Q: What does r2SCAN+rVV10 give for the band of the antisymmetric C-H stretch of CH3 bonded to N (mixed with the symmetric C-H stretch of CH3 bonded to N; the lower in wavenumber of 2 such; 6 modes per cell) at the reacting site after the step Hf(NMe2)4 → Hf(NMe2)3* + NMe2* on Al(111) (clean) (1.1 nm² cell) (remark: the product may have lower forms)?
A: The ⟨d⟩ of the stretching bonds is 1.103 Å and the bond-parallel Cartesian force constant k∥ between the two bonded atoms is 27.0 eV/Å².

Q: What does rev-vdW-DF2 give for the band of the symmetric C-H stretch of CH3 bonded to C (one mode per cell) at the reacting site before the step Et* + H* → C2H6 (earlier: C2H6 dissociates at a bond to H) on Ir(111) (clean) (1.0 nm² cell)?
A: The ⟨d⟩ of the stretching bonds is 1.107 Å.

Q: What does rev-vdW-DF2 give for the band of the O-H stretch of OH bonded to Si (2 modes per cell) at the reacting site before the step O-H* + SiMe3(OEt) → O-SiMe2(OEt)* + CH4 on amorphous SiO2 with a surface OH density of 4.1 nm⁻² (1.5 nm² cell) (remark: one small patch, and a learned potential made the glass)?
A: The ⟨d⟩ of the stretching bonds is 0.970 Å.

Q: What does r2SCAN+rVV10 give for the band of the Si-Cl stretch of Cl bonded to Si (one mode per cell) at the reacting site after the step Si-H* + HfCl4 → Si-Cl* + HfHCl3 on dimerized Si(100) slab (2×1 reconstruction, one terminal H per dimer atom) (1.2 nm² cell) (remark: the product may have lower forms)?
A: The ⟨d⟩ of the stretching bonds is 2.083 Å and the bond-parallel Cartesian force constant k∥ between the two bonded atoms is 13.2 eV/Å².